gaseous CuCp(OH)⁻, singlet, rearranged, anion of: (cyclopentadienyl)(hydroxo)copper
functional: ωB97X-D3(BJ)
ZPE: 2.558 eV

gaseous ZrCl(NH2)⁺, doublet, cation of: amidochlorozirconium
functional: ωB97X-D3(BJ)
ZPE: 0.695 eV
lowest harmonic vibrational wavenumber: 118 cm⁻¹
highest ν_harm: 3596 cm⁻¹

gaseous V(O)Me, name: methyloxovanadium
functional: ωB97X-D3(BJ)
ZPE: 1.000 eV
lowest harmonic vibrational wavenumber: 64 cm⁻¹
highest ν_harm: 3125 cm⁻¹

gaseous VCl3(SH), name: trichloro(sulfanyl)vanadium
functional: ωB97X-D3(BJ)
ZPE: 0.376 eV
lowest harmonic vibrational wavenumber: 105 cm⁻¹
highest ν_harm: 2716 cm⁻¹

gaseous AlH2(NMe2)⁺, doublet, cation of: (dimethylamido)dihydridoaluminium
functional: ωB97X-D3(BJ)
ZPE: 2.573 eV

gaseous MoCp(CO)2(NO)⁺, doublet, cation of: dicarbonyl(cyclopentadienyl)(nitrosyl)molybdenum
functional: ωB97X-D3(BJ)
ZPE: 3.001 eV

gaseous Rh(MeCp)(C2H4)2⁻, doublet, anion of: bis(ethylene)(methylcyclopentadienyl)rhodium
functional: ωB97X-D3(BJ)
remark: the ion is at best metastable
ZPE: 5.880 eV

gaseous Te(OH)⁺, triplet, cation of: hydroxotellurium
functional: ωB97X-D3(BJ)
ZPE: 0.331 eV

gaseous Bi(SiH3)⁻, doublet, anion of: (silyl)bismuth
functional: ωB97X-D3(BJ)
ZPE: 0.633 eV
lowest harmonic vibrational wavenumber: 308 cm⁻¹
highest ν_harm: 2113 cm⁻¹

gaseous B(OEt)2, name: diethoxoboron
functional: ωB97X-D3(BJ)
ZPE: 3.978 eV

gaseous GeBr2, name: dibromogermylene
functional: ωB97X-D3(BJ)
ZPE: 0.044 eV

gaseous SiF3(OAc)⁻, doublet, anion of: (acetato)trifluorosilane
functional: ωB97X-D3(BJ)
ZPE: 1.639 eV